fluorinated (-111) face of monoclinic-phase HfO<sub>2</sub> carrying 18.3 fluorine atoms per square nanometer, surface Hf atom (bonded to 4 O and 4 F; 2.4 Å below the adsorbate-free surface's top heavy atom) beside reacted AlHMe2 (split into CH3Al (on F) and CH4 (with no bond to the surface)), at a coverage of 0.76/nm² / PBEsol ΔSCF on r²SCAN+rVV10 geometries (remark: its lab check passed, but had no case like this; the surface is metastable, as it has a lower form; other products may be lower; less sure, as electrons probably drifted into a level that the hole pulls down; less sure for a transition metal in a compound) / Hf 4f7/2 CLS relative to the substrate component -0.63 eV
α-quartz silicon(IV) oxide (space group No. 154), pair made of a zirconium-for-silicon substitution and an aluminum-for-silicon substitution (Zr<sub>Si</sub>–Al<sub>Si</sub>), M<sub>tot</sub> = 2 μ_B at q = +1, M<sub>tot</sub> = 1 μ_B at q = 0, metastable state at q = +1 / DD-r²SCAN (remark: the same atoms are lower as another defect; such values missed their lab check) / spectral width of the emission at T = 0 K (e⁻ capture, initial q = +1) 0.61 eV
ordered Mg<sub>0.75</sub>Cd<sub>0.25</sub>Te (space group No. 215), tungsten interstitial defect (W<sub>i</sub>), ordered alloy / r²SCAN+rVV10 with HSE06 band edges (remark: a lower state may be missing; spin-orbit coupling matters here, and is left out; less sure for a partly filled d or f shell; the host's gap may be too narrow) / E(+1/+2) - E<sub>VBM</sub> 1.43 eV / E<sub>CBM</sub> - E(+1/+2) 1.32 eV / E(0/+1) - E<sub>VBM</sub> 1.78 eV / donor ionization energy (0/+1) 0.97 eV
(2×1)-reconstructed Si(100) surface with each dimer atom capped by a single H, etch step (*Si)2(*SiH)Si• + C2F6(g) → (*Si)2(*SiH)SiF + CF3(CF2)(g) (the dangling bond taking F from C2F6), cell area 1.18 nm² / transition-state theory on rev-vdW-DF2//r²SCAN+rVV10 (remark: r2SCAN+rVV10 missed its lab check on barriers; semilocal DFT tends to lower or remove radicals' barriers) / log10 reaction rate (s⁻¹ per free site, from gas, 1 Torr, 25 °C) -9.7 / log10 reaction rate (s⁻¹ per free site, from gas, 1 Torr, 250 °C) -4.5 / log10 reaction rate (s⁻¹ per free site, from gas, 1 Torr, 600 °C) -1.5 / log10 of the rate constant in s⁻¹ for reaction from the adsorbed state at 25 °C -1.3 / log10 of the rate constant in s⁻¹ for reaction from the adsorbed state at 250 °C 5.1